Simulation summary

crystal  space group  functional  ionization potential [eV]
PbBiMn$_{2}$AlO$_{8}$(100)  #12  r2SCAN+U+rVV10  4.7
Cu$_{2}$V$_{4}$O$_{11}$(10-1)  #12  r2SCAN+U+rVV10  6.5
In$_{2}$TiO$_{5}$(101)  #62  r²SCAN  6.6
Sr$_{3}$SnTe$_{4}$(0001)  #166  r²SCAN  5.1